According to r²SCAN+rVV10, the reaction O-H* + O-InEt2* → (O)2InEt* + C2H6 (later ligand exchange; following O-H* + InEt3 → O-InEt2* + C2H6; the grafted In is bonded to one O and one OH of the surface) on non-crystalline SiO$_2$ bearing 4.1 surface OH groups per nm² (1.45 nm² surface cell) (remark: one patch of a glass that a learned potential made) has a zero-point correction to the activation barrier of -0.13 eV and a zero-point correction to the reaction energy (to the separated products) of -0.02 eV.